First-principles data

With r2SCAN, we obtain for CsClF$_6$ in #166 (ε = +2% along [11$\bar{2}$0], all other strain components zero) a static dielectric constant κ of 7.8.

Calculations on AlP in #136 (biaxial ε$_∥$ = +3%, (100) plane) with LDA (remark: doubtful) yield a static dielectric constant κ of 10.9. Measurements on unstrained AlP (F-43m) find a static permittivity of 9.8 (300 K).

Calculations on AgZn$_2$I$_5$ in #1 (at 4.5 gigapascals) with PBEsol yield a static dielectric constant κ of 9.3.

Calculations on RbAgBr2 in R-3m with LDA yield a static dielectric constant κ of 7.7.

With r²SCAN+D3(BJ), we obtain for LuScCu$_2$O$_4$ in #164 a static dielectric constant κ of 11.9.

Calculations on CaWS4 in I41/a with r2SCAN (remark: doubtful) yield a static dielectric constant κ of 20.2.

Calculations on RbLiPtF$_6$ in #149 with r2SCAN yield a static dielectric constant κ of 4.6.

Calculations on TlSbTeO6 in P312 (+1% biaxial strain in the (0001) plane) with r2SCAN yield a static dielectric constant κ of 10.3.

Calculations on CsCdGaCl$_6$ in #149 with PBEsol yield a static dielectric constant κ of 7.1.

Calculations on Lu4SiGe3O14 in R-3m with r2SCAN yield a static dielectric constant κ of 18.8.

With r2SCAN, we obtain for MgCdZn2Se4 in Amm2 a static dielectric constant κ of 8.9.

With r2SCAN, we obtain for In6WO12 in R-3 (-3.6% uniaxial strain along [0001]) a static dielectric constant κ of 38.2.

Calculations on BeZnGe$_2$N$_4$ in #82 (at 1.5 gigapascals) with r2SCAN yield a static dielectric constant κ of 9.6.

With r2SCAN, we obtain for Sb$_2$SiO$_5$ in #36 (remark: doubtful: it relaxed to a cell whose proportions differ from the given one's by over 8%) a static dielectric constant κ of 22.2.

With r2SCAN, we obtain for Sc$_2$BiAsO$_6$ in #160 a static dielectric constant κ of 12.5.

With PBEsol, we obtain for BeAl$_2$Se$_4$ in #82 a static dielectric constant κ of 8.8.